Ru(chd)(CO)3 adsorbed on Ru(0001) precovered with 3.8 CO per nm², 1.59 nm² cell, chd: 1,3-cyclohexadiene by RPBE//rev-vdW-DF2 (remark: the same calculation in rev-vdW-DF2 missed its lab check on clean surfaces) => adsorption energy (negative if bound) -0.81 eV, change in adsorption energy from the clean surface (positive if weaker) 0.39 eV
amorphous Ga-Zn oxide (Ga:Zn = 5:1), Ga atom (with a share of the trapped electrons; neighbours O at 1.90, 1.91, 1.97 and 2.34 Å; nearest metal Ga at 2.65 Å; 1.53 Å from the defect) at an O vacancy (charge 0; the missing O was bonded to 3 Ga; nearest metals Ga at 1.5 Å, Ga at 1.6 Å, Ga at 2.2 Å, Ga at 3.1 Å and Zn at 3.5 Å) by HSE06 ΔSCF on r2SCAN geometries (remark: not checked against measurements; a learned potential made the glass) => core-level Ga 2p binding-energy shift (relative to its element's mean in the defect-free film) -0.30 eV
bare Al(111) surface, C atom (in C2H6Al; bonded to 3 H and Al; one of 2 alike) of the adsorbed product of the step AlHMe2 → AlMe2* + H*, surface concentration Γ = 0.91 nm⁻² by RPBE ΔSCF on r2SCAN+rVV10 geometries (remark: its lab check passed, but had no case like this; the product may have lower forms) => core-level C 1s binding energy (from the Fermi level, calibrated to one measured line) 283.38 eV
zinc-blende ZnS, Zn monovacancy neighboring H at an interstitial site (V(Zn)–H(i)), -1 charge state, C_3v configuration by PBEsol at r2SCAN's lattice => bond length H-S (at the defect, 64-site cell, one k-point) 1.381 Å
5-coordinate surface site on α-AlF3(01-12), reaction Al* + 3 F* + 2 iPrOH(g) → Al vacancy + AlF(OiPr)2(g) + 2 HF(g) at a top Al atom (originally bonded to 5 F), A = 1.92 nm² per surface cell by r2SCAN+rVV10 (remark: this method missed its lab check on which materials etch) => overall reaction energy per atom removed 6.65 eV
otherwise clean Si(001)-2×1, reaction Br* + H* → HBr(g) (recombinative desorption) at facing atoms of two dimer rows (Si-Br and Ge-H), lateral cell size 2.36 nm² by rev-vdW-DF2//r2SCAN+rVV10 (remark: not checked against measurements; a state with two lone dangling bonds may have a lower, spin-polarized form) => reaction energy (to the separated products) 1.87 eV
non-crystalline Ga-Zn oxide of metal composition Ga:Zn = 1:1, O atom (neighbours Ga at 1.75 Å (which has 3 O), Zn at 1.89 Å (4 O), Zn at 1.91 Å (4 O); 3.47 Å from the defect) at an O vacancy (charge +2; the missing O was bonded to 2 Ga and 1 Zn; nearest metals Zn at 2.0 Å, Ga at 2.2 Å, Ga at 2.9 Å, Zn at 3.3 Å and Ga at 3.5 Å) by HSE06 ΔSCF on r2SCAN geometries (remark: not checked against measurements; a learned potential made the glass; without the cell's charged background, about 0.2 eV higher per unit of positive charge) => core-level O 1s binding-energy shift (relative to its element's mean in the defect-free film) 0.95 eV
gaseous ScCl3(thf), name: trichloro(tetrahydrofuran)scandium by binary-encounter-Bethe (BEB) theory on Hartree-Fock orbitals with an ωB97M-V threshold (remark: not checked against measurements) => total electron-impact ionization cross section at 12 eV 0.163 Å², total electron-impact ionization cross section at 15 eV 2.50 Å², total electron-impact ionization cross section at 20 eV 7.56 Å², total electron-impact ionization cross section at 30 eV 14.8 Å², total electron-impact ionization cross section at 50 eV 21.1 Å², total electron-impact ionization cross section at 70 eV 22.5 Å²
sulfur substituted on a Ti site at the CSL interface between C54-type TiSi2(001) and N-terminated TiN(111), one solute per 1.38 nm² of interface, 7:19 surface-cell match, rotation angle 4.2°, TiN under -3.1% and -3.6% in-plane strain, a shortest, c longest by DFT (r2SCAN) (remark: not checked against measurements; an idealized interface, with no sites tried inside the TiN; may depend strongly on the coverage; the solute relaxes over 1 Å off that site) => segregation energy from a substitutional site in bulk TiSi2 (negative if bound) (most stable site) -2.22 eV
theta-Al2O3, substitutional N on the O site neighboring an Al monovacancy (N(O)–V(Al)), charge -2, spin 1, on the Al site with 4 O at a mean 1.77 Å and the O site with 3 Al at a mean 1.83 Å, about Cs symmetry, nucleus: O with 4 Al at 1.80 to 2.03 Å, 2.68 Å from the atom with the most spin, mean of 2 alike by DD-PBE0 on HSE06 geometries => isotropic ¹⁷O hyperfine coupling a -4.30 MHz, axial ¹⁷O hyperfine coupling b (A∥ = a + 2b) -2.15 MHz, quadrupole coupling eQVzz/h of ¹⁷O -1.00 MHz, net spin on the atom (in its Voronoi cell) 0.021 electrons
gaseous VCl3(NEt2), name: trichloro(diethylamido)vanadium by PBE0-D3(BJ)//ωB97X-D3(BJ) (remark: not checked against measurements) => vertical ionization energy 8.40 eV, vertical electron affinity 2.27 eV, adiabatic electron affinity 2.80 eV, anion vertical detachment energy 3.16 eV
diamond-cubic Ge, Bi-vacancy complex (Bi(Ge)–V(Ge)), at the measured lattice, charge -2, spin 1/2, about Cs symmetry, nucleus: Ge with 4 Ge at 2.46 to 2.52 Å, 2.52 Å from the atom with the most spin, mean of 2 alike by hybrid DFT (HSE06) (remark: probably depends on the cell's size; sensitive to the k-mesh; the isotropic part lacks core polarization) => principal ⁷³Ge hyperfine value (smallest in size) -13.7 MHz, principal ⁷³Ge hyperfine value (middle in size) -14.3 MHz, principal ⁷³Ge hyperfine value (largest in size) -23.2 MHz
gaseous ZnCl2(py), name: dichloro(pyridine)zinc by binary-encounter-Bethe (BEB) theory on G0W0 levels//ωB97X-D3(BJ) (remark: this method missed its lab check) => peak total electron-impact ionization cross section 21.9 Å²
missing O atom near the interface of an Al2SiO5 film on GaN(0001), 1.1 Angstrom into the amorphous Al2SiO5 layer from interface 2, the N-face (000-1) GaN/Al2SiO5 interface, site bonded to 2 Al, 1 Si by TASK (remark: one site in one model; a lower structure may be missing; the same calculation in HSE06 missed its lab check) => transition level above valence band of GaN (+2/0) 2.05 eV
zinc-blende GaAs, substitutional Ni on the Ga site (Ni(Ga)), most favourable atomic arrangement for each defect charge by hybrid DFT (HSE06) => relaxation volume (charge 0) -5.2 Å³, slope of the formation energy with tensile biaxial strain in the (001) plane (charge 0) 27 meV/%, slope of the formation energy with tensile strain under uniaxial stress along [110] (charge 0, minimum over orientations) 8 meV/%, slope of the formation energy with tensile strain under uniaxial stress along [110] (charge 0, maximum over orientations) 19 meV/%
cubic Mo [Im-3m, No. 229], brittle cleavage along a (100) sheet of Cd solutes occupying Mo lattice sites, 1 Cd per 4 primitive in-plane unit cells (planar density 2.52 × 10¹⁴ cm⁻²), electrically neutral cell, fracture plane between layers initially 1.58 Å apart by PBEsol on rescaled r2SCAN geometries (remark: not checked against measurements; may be of another magnetic state) => change in the rigid work of separation per Cd atom (from the pure crystal's) -2.81 eV, peak traction (in rigid separation, estimated at r2SCAN's peak opening) 36.6 GPa, relative change in the peak traction (from the pure crystal's, estimated at r2SCAN's peak opening) -13.2 %
CuAu-I ordered In0.5Ga0.5As [P-4m2, No. 115], He(i) diffusion, an ordered alloy, path: the lowest for long-range travel within one plane, charge 0 by hybrid DFT (HSE06) (remark: not checked against measurements) => migration barrier 0.47 eV
third intermediate (INT3) in the aqueous hydrolysis of the Si-N bond of SiF3-N(CH3)2, a cluster model of SiCN, 3 further explicit waters, in pure water, associative path; at this point: adduct by ωB97M-V/SMD//B3LYP-D4 => Si-N Wiberg bond order (bond to the leaving group) 0.42, intrinsic atomic orbital charge on the central Si 2.00 e, intrinsic atomic orbital charge on the leaving N -0.48 e, Si-O Wiberg bond order (new bond) 0.75
HCN adsorbed on Si-terminated NbSi2(10-12) precovered with 2.0 N per nm², 1.53 nm² cell by rev-vdW-DF2 (remark: the surface itself rearranges; the search may have missed a lower arrangement of the layer) => net Bader charge on the adsorbate -2.20 e, work function change on adsorption -0.13 eV, highest harmonic wavenumber of the adsorbate 2997 cm-1
hexagonal titanium aluminum carbide Ti2AlC [P63/mmc, No. 194], Ge(i) diffusion by DFT (r2SCAN) => magnetic moment of Ge (at the transition state) 0 μB, relaxation volume (at the transition state) 9.8 Å³, shortest Ge-Al distance (at the transition state) 2.36 Å, shortest Ge-Ti distance (at the transition state) 2.61 Å
c-Si, Au on a lattice site neighboring C at an interstitial site (Au(Si)–C(i)), total spin moment of 1 μB in the 0 charge state and 0 μB in the -1 charge state by HISS (remark: the spin is unsure; the same atoms are lower as another defect; may be a broken-symmetry spin state) => mass-weighted displacement ΔQ between the charge states (0/-1) 1.37 amu^½ Å, largest displacement of an atom between the charge states (0/-1) 0.09 Å
third transition state in the aqueous oxidation of the Si-Si bond of Si(OH)3-SiH2PH2 (a cluster model of phosphorus-doped silicon) by peracetic acid, 3 further explicit waters, etchant at 1 mol/L, multistep oxidation; at this point: Si-O forms, Si-Si breaks, O-O breaks and H transfer by ωB97M-V/SMD//B3LYP-D4 => Si-Si Wiberg bond order (bond to the leaving group) 0.68, intrinsic atomic orbital charge on the central Si 1.60 e, intrinsic atomic orbital charge on the leaving Si 0.33 e
ordered Hf0.5Zr0.5O2 [P-1, No. 2], substitutional Be on the Zr site (Be(Zr)), ordered phase of the alloy by DFT (r2SCAN) => unpaired electrons (charge +2) 0.0, unpaired electrons (charge +1) 1, unpaired electrons (charge 0) 0.0, unpaired electrons (charge -2) 0.0
amorphous Si3N4 surface terminated with 4.3 NH2 and 4.3 NH groups per nm², band of the symmetric N-H stretch of weakly hydrogen-bonded NH2 bonded to Si (one mode per cell) at the reacting site before the step N-H* + SiMe3(NMe2) → N-SiMe3* + HNMe2, A_cell = 1.2 nm² by r2SCAN+rVV10 (remark: such values missed their lab check in r2SCAN+rVV10; one small patch, and a learned potential made the glass; rough for a hydrogen-bonded group) => anharmonic wavenumber (Morse estimate) 3282 cm-1